[HSE06] α-quartz SiO2, point defect B_Si, charge 0, spin 1/2, about C1 symmetry, nucleus: O with 2 Si at 1.60 to 1.62 Å, 2.59 Å from the atom with the most spin: principal component of A(¹⁷O) with the smallest absolute value = 5.84 MHz, ¹⁷O HFC principal value Aii (second largest in magnitude) = 5.88 MHz, largest-magnitude principal value of the ¹⁷O hyperfine tensor = -20.0 MHz, core correction A1c to the ¹⁷O Fermi-contact hyperfine coupling = 6.90 MHz
[HSE06] monoclinic HfO2 (P21/c), La on Hf's site next to interstitial H, charge +1, spin 1/2, about C1 symmetry, nucleus: O with 1 O at 2.09 Å and 4 Hf at 2.20 to 2.47 Å, 2.09 Å from the atom with the most spin: principal component of A(¹⁷O) with the smallest absolute value = -1.16 MHz, ¹⁷O HFC principal value Aii (second largest in magnitude) = -2.14 MHz, largest-magnitude principal value of the ¹⁷O hyperfine tensor = -224 MHz, core correction A1c to the ¹⁷O Fermi-contact hyperfine coupling = 63.4 MHz
[HSE06] theta-Al2O3, point defect Vac_O, charge -1, spin 1/2, on the O site with 3 Al at a mean 1.79 Å, about Cs symmetry, nucleus: O with 3 Al at 1.81 to 1.86 Å, 4.18 Å from the atom with the most spin, mean of 2 alike: principal component of A(¹⁷O) with the smallest absolute value = -32.3 MHz, ¹⁷O HFC principal value Aii (second largest in magnitude) = -32.7 MHz, largest-magnitude principal value of the ¹⁷O hyperfine tensor = -43.0 MHz, core correction A1c to the ¹⁷O Fermi-contact hyperfine coupling = 1.91 MHz
[HSE06] InGaZnO4 (P2/m), point defect Vac_Zn, Ga and Zn ordered in rows, charge +1, spin 1/2, about C1 symmetry, nucleus: O with 2 Ga at 1.82 to 1.99 Å and 1 Zn at 1.92 Å, 2.93 Å from the atom with the most spin (remark: the state is in doubt): principal component of A(¹⁷O) with the smallest absolute value = -0.59 MHz, ¹⁷O HFC principal value Aii (second largest in magnitude) = -0.72 MHz, largest-magnitude principal value of the ¹⁷O hyperfine tensor = -7.70 MHz, core correction A1c to the ¹⁷O Fermi-contact hyperfine coupling = 1.76 MHz